compound & symmetry & functional & result \\
\hline
ZrCu3Zn2 & P63/mmc & DFT-r2SCAN & absorption of a small sphere in water (400 to 700 nm) 19 μm²/μm³; absorption of a small sphere in water (700 to 1350 nm) 4.5 μm²/μm³ \\
GdNiIn$_2$ & Cmcm, No. 63 & DFT-r2SCAN & states at the Fermi level 0.42 per eV per atom \\
La$_2$CuScSe$_5$ & Cmc2$_1$, No. 36 & r²SCAN shifted to the HSE06 gap & computed onset above band gap 0.42 eV; onset of direct absorption at 10 per μm 2.61 eV; direct absorption at 589 nm 6.7 per μm; efficiency of an ideal solar cell 0.5 μm thick by direct absorption 20.7 % \\
Nb$_3$Rh$_2$Pt$_3$ & Pmmm, No. 47 & DFT-r2SCAN & width of hyperbolic range 0.00 eV; mean interband ε2 from 800 to 2500 nm 45 \\
Sc$_7$P$_3$ & P6$_3$mc, No. 186 & DFT-r2SCAN & states at the Fermi level per eV per atom of its element (Sc 3d) 0.70; states at the Fermi level per eV per atom of its element (P 3p) 0.044 \\
EuPdIn & Pnma, No. 62 & DFT-r2SCAN & electrons per atom (filled shells, In 5s) 1.1; band centre from the Fermi level (filled shells, In 5s) -5.69 eV; electrons per atom (filled shells, In 5p) 2.0; band centre from the Fermi level (filled shells, In 5p) -2.31 eV \\
ordered Sn$_{0.5}$Ge$_{0.5}$O$_2$ & Cmmm, No. 65 & DFT-r2SCAN & mean Bader charge (Sn) 2.64 e; mean Bader charge (Ge) 2.56 e; mean Bader charge (O) -1.30 e \\
La$_2$ReOs$_2$B$_5$ & C2, No. 5 & DFT-r2SCAN & interband ε2 (3 eV) 15; interband ε2 (5 eV) 10 \\